crystal	symmetry	functional	remark	mixing energy relative to Y2OBr2 and Y2OI2 in the C2/m structure [meV/atom]
monoclinic Br1 I1 O1 Y2	C2/m	vdW-DF-cx	doubtful: it includes the strain energy of another functional's geometry	2.363